First-principles data

r2SCAN predicts that a Mn atom occupying a Mg lattice site in MgMoN2 in #194 (Mn doping level: 25%) has a net spin moment of the cell of 5 μB and a largest spin moment on one atom of 4.213 μB.